DFT results

* perovskite ScVO3: r²SCAN+U distance to the next valence band of its spin 0.00 eV
* cavoite (CaV3O7): r²SCAN+U distance to the next valence band of its spin 0.00 eV
* monoclinic Cl4 Cs2 F2 Re1 [C2/m]: r²SCAN+rVV10 distance to the next valence band of its spin 0.04 eV
* Ni2PdO4 [Cmmm]: r²SCAN+U distance to the next valence band of its spin 0.28 eV
* LiTl2VCl6 [C2/m]: r²SCAN+U+rVV10 distance to the next valence band of its spin 0.05 eV
* orthorhombic Cu2 O5 Y2 [Pna21]: DFT-r2SCAN distance to the next valence band of its spin 0.00 eV
* orthorhombic K2Co2(SO4)3: r²SCAN+U distance to the next valence band of its spin 0.00 eV
* cubic F6 Ni1 Rb2 Sr1 [Fm-3m]: r²SCAN+U distance to the next valence band of its spin 0.00 eV